Simulation summary

crystal	space group	functional	remark	energy relative to the composition-weighted average of Ag$_2$BiO$_3$ and Cu$_2$BiO$_3$ in their Pc forms [meV/atom]
monoclinic Cu$_3$AgBi$_2$O$_6$	P2$_1$/c	DFT-HSE06	doubtful: the cell and its end members may not have kept one structure	13.68